| crystal | space group | system | method | remark | result |
|---|---|---|---|---|---|
| tetragonal magnesium dicarbide | No. 136 | Rh atom occupying a Mg lattice site (Rh_Mg), on 1 of 16 sublattice sites | PBEsol+SOC | - | M_tot per cell 0.994 μ_B; max. atomic spin moment ms 0.730 μ_B; maximum magnitude of the site-projected orbital moment 0.098 μ_B |
| Cu11In9 | P2/m | Pb substituting for In (site 1 of 5), 1 in 18 | r²SCAN | doubtful | substitution energy E_sub 0.9 eV |
| tetragonal La2Sc2Bi2P(100) surface | No. 139 | 12.1 Å thick film | HSE06 | doubtful: it includes the strain energy of another functional's geometry | surface energy σ 0.8 J m-2 |
| tetragonal potassium tetrafluoropalladate(II) | No. 123 | neutral vacant F site (Va_F), 28 atoms/cell | LDA | - | theoretical maximum gap around the Fermi energy 1.541 eV; theoretical HOMO-LUMO gap 0.579 eV |
| monoclinic B4P2AsSb(010) surface | No. 8 | 8.4 Å thick film | LDA | - | valence band maximum below the vacuum level 5.3 eV |
| monoclinic Mg2CuF8 | No. 12 | - | SevenNet-l3i5 (machine-learned potential) | - | volume 12 A^3/atom |
| rhombohedral Sc2SiS | No. 166 | - | LDA | doubtful: it includes the strain energy of another functional's geometry | ΔEf -1.4 eV atom⁻¹ |
| hexagonal Sr2Au2PAs(11-20) surface | No. 187 | 8.8 Å thick film | r²SCAN | - | theoretical bandgap 0.7 eV |
| tetragonal Mn3Au4(110) surface | No. 139 | 7.0 Å thick film | GAM | not the ground state | DOS within ~0.2 eV of EF 0.560 states/eV per atom; electron spin polarization in an energy window around EF -37.77 %; max. atomic spin moment ms 4.218 μ_B |
| hexagonal tantalum diboride | - | Hf atom occupying a Ta lattice site (Hf_Ta), on 1 of 8 sublattice sites | LDA | doubtful: it includes the strain energy of another functional's geometry | substitution energy E_sub -1.2 eV |
| monoclinic TiMoSeTe3 | No. 12 | freestanding sheet, 1L | TM | doubtful: it includes the strain energy of another functional's geometry | ΔEf -0.5 eV atom⁻¹ |
| tetragonal LaRhGa(100) surface | No. 129 | 8.6 Å thick film | PET-MAD-S 1.6 (machine-learned potential) | - | surface energy σ 1.1 J m-2 |
| orthorhombic Cu2GeS2Se | No. 44 | Sb atom occupying a Ge lattice site (Sb_Ge), on 1 of 5 sublattice sites | r²SCAN | - | a-axis length 3.923 angstrom; length of lattice vector b 11.29 angstrom; unit-cell edge length c 5.362 angstrom; mean dopant–neighbour distance over the 4 closest atoms 2.614 angstrom; relative change in volume per atom 2.367 % |
| orthorhombic Ta5B2P | No. 69 | Sn atom occupying a Ta lattice site (Sn_Ta) (4-fold site), on 1 of 20 sublattice sites | r²SCAN | - | DOS within ~0.4 eV of EF 0.304 states/eV per atom |
| MgCd3Zn2O6 | Pm | neutral O vacancy (site 3 of 6), 24-atom cell, from the pure elements | r²SCAN+D4 | - | ΔEf 2.9 eV |
| monoclinic Hf3Zr3Ir4Cu2 | No. 12 | - | SCAN+rVV10 | - | DOS within ~0.4 eV of EF 0.574 states/eV per atom |
| orthorhombic CaScNi2Al4(010) surface | No. 38 | 10.0 Å thick film | HISS | - | theoretical bandgap 0.0 eV |
| tetragonal Sc2MnPd9 | No. 123 | neutral O at an interstitial site (O_i), relative to the pure elements, supercell of 24 atoms | WC | doubtful: it includes the strain energy of another functional's geometry | ΔEf -1.1 eV |
| La2PAs | R-3m | (11-20) surface, 6.4 Å film | PBEsol | - | surface energy σ 1.3 J m-2 |
| tetragonal niobium tetratelluride(100) surface | No. 124 | 6.5 Å thick film | AM05 | - | surface energy σ 0.1 J m-2 |
| AuCu3-type YTl3(111) surface | No. 221 | 8.1 Å thick film | LDA | doubtful: it includes the strain energy of another functional's geometry | surface energy σ 0.8 J m-2 |
| AuCoO2 | R-3m | neutral O vacancy, 28-atom cell, from the pure elements | HSE06 | doubtful: it includes the strain energy of another functional's geometry | ΔEf 3.1 eV |
| hexagonal Hf3Co2Au3 | No. 189 | - | vdW-DF-C09 | doubtful: it includes the strain energy of another functional's geometry | ΔEf -0.5 eV atom⁻¹ |
| tetragonal EuBi2O4Cl | No. 123 | neutral antisite Bi on the Eu sublattice (Bi_Eu), relative to the pure elements, supercell of 32 atoms | MACE-MPA-0 (machine-learned potential) | - | ΔEf 4.2 eV |
| SrRhO6I | P312 | (11-20) surface, 5.2 Å film | MACE-MPA-0 (machine-learned potential) | - | surface energy σ 0.7 J m-2 |
| caesium bromide | - | thin film exposing the (10-10) face, approximately 13 Å thick, with Tl on the outermost Cs sites | r²SCAN | - | valence band maximum below the vacuum level 5.9 eV |
| tetragonal PtAu2Zn | No. 123 | In atom occupying an Au lattice site (In_Au), on 1 of 16 sublattice sites | HISS | - | DOS within ~0.4 eV of EF 0.161 states/eV per atom |
| tetragonal Cu2STe | No. 122 | - | BEEF-vdW | - | volume 22 A^3/atom |
| cubic NbRh3(111) surface | No. 221 | 8.9 Å thick film | PBEsol | - | DOS within ~0.2 eV of EF 1.035 states/eV per atom |
| orthorhombic Cs2ZrI3Cl3 | No. 42 | Te atom occupying a Cl lattice site (Te_Cl) (site 2 of 2), dopant: Te, 16.7% | LDA | doubtful: the moment doesn't fit the electron count, so bands are partly filled on this k-mesh | M_tot per cell 0.689 μ_B; max. atomic spin moment ms 0.218 μ_B |
| tetragonal TiCuSb(001) surface | No. 139 | 6.7 Å thick film | vdW-DF2 | - | surface energy σ 0.5 J m-2 |
| tetragonal BaHAt | No. 129 | - | PET-MAD-S 1.6 (machine-learned potential) | - | bulk modulus B0 20 GPa |